Crystal & Symmetry & System & Method & Density of states within about 0.4 eV of the Fermi energy [states/eV per atom] \\
\hline
orthorhombic Sc$_{5}$Si$_{2}$Te & Fmmm, No. 69 & I-on-Te substitution, 1 in 4 & GGA-PBEsol & 1.251 \\